formula, symmetry, system, method, remark, result, measured
C4H4N2O3, P-1, at 3 GPa, r²SCAN+D3(BJ), -, hole effective mass (harmonic mean over directions) 2.888 m_e, -
CdAl4Sb4Se, R3m, +1.2% uniaxial strain along [11-20], TASK, -, hole effective mass (harmonic mean over directions) 0.280 m_e, -
CuGaSe2, P42/m, -, PBEsol, -, hole effective mass (harmonic mean over directions) 0.816 m_e; 50th-percentile optical transition energy 5.034 eV, CuGaSe2 (I-42d): hole mass = 1.2 m_e
Na2ThSb2, "P-3m1, trigonal", strained +2.25% in shear between [1-100] and [11-20], r2SCAN, doubtful, hole effective mass (harmonic mean over directions) 0.425 m_e, -
ZnGa2S4, "Fd-3m, cubic", -, TASK, -, hole effective mass (harmonic mean over directions) 0.687 m_e, -
C12H12S4, "P2_1/c, monoclinic", pressurized to 2 GPa, optB88-vdW, -, hole effective mass (harmonic mean over directions) 0.739 m_e, -
Li2Ga2SiS6, "Cc, monoclinic", -, r2SCAN, -, hole effective mass (harmonic mean over directions) 0.956 m_e, -
Hg2Mg3S4Se, R3m, -, PBEsol, -, hole effective mass (harmonic mean over directions) 0.248 m_e, -